First-principles data

We ran r2SCAN+D3(BJ) on a neutral H-site vacancy (VH) in InHS (space group P-1) (24-atom cell) (remark: doubtful: differences from other cells or methods may come from unequal k-meshes, smearings or other settings) and found that its maximum local spin moment is 0.256 Bohr magnetons. We ran DFT-PBEsol on Al4As3Sb (space group Pm) and found that its V/N is 24.4 Å³ per atom.